Calculated properties

| Crystal | Symmetry | Theory | Elastic Debye temperature [K] |
|---|---|---|---|
| SnCuNi2 | #119 | PBEsol | 328.1 |